Simulation summary

Within r²SCAN-D4//ωB97X-D3(BJ), the gas-phase ion-pair formation e⁻ + EtCOMe → CH3CH2C(O)CH2⁺ (rearranged) + H⁻ + e⁻ (parent molecule: 2-butanone) (remark: not checked against measurements) is found to have a thermodynamic threshold energy at 0 K of 10.02 eV. The reaction Ti(NMe2)4 → C8H23N4Ti* + H* (by C-H scission; Ti(NMe2)4 = tetrakis(dimethylamido)titanium) on bare Cu(111) (0.88 nm² cell) was studied in RPBE//r²SCAN+rVV10 (remark: r2SCAN+rVV10 missed its lab check on barriers; crowded by its periodic images), where its activation energy E_a referenced to the adsorbed state equals 0.86 eV and its TS energy relative to separated reactants equals 2.65 eV. The reaction N-H* + Hf(NO3)4 → N-Hf(NO3)3* + HNO3 on amorphous Si3N4 with surface densities of 4.3 NH2 and 4.3 NH per nm² (1.16 nm² periodic slab, gas held at 10 Pa) was studied in transition-state theory on optB88-vdW//r²SCAN+rVV10 (remark: r2SCAN+rVV10 missed its lab check on sticking probabilities; crowded by its periodic images; its edge-sharing tetrahedra may be unusually reactive; one patch of a glass that a learned potential made; the slab has a lower form), where its log10 of the net rate per site in s⁻¹ at 150 °C, ignoring competing reactions equals -0.2, its log10 of the net rate per site in s⁻¹ at 250 °C, ignoring competing reactions equals 2.3, its log10 of the net rate per site in s⁻¹ at 350 °C, ignoring competing reactions equals 2.6 and its log10 of the net rate per site in s⁻¹ at 450 °C, ignoring competing reactions equals 1.8. Ni(CH2CHCH2)(CH2CCH2) adsorbed on Ni-terminated δ-Ni2Si(100) (axes b < a < c) was studied in rev-vdW-DF2 (remark: this method missed its lab check), where its ΔE_f (vs. Ni(s), CH4(g), H2(g)) equals 4.92 eV.